Ag4CuIn (P3m1) / DFT (r2SCAN) / mean atomic volume 17.4 Å3/atom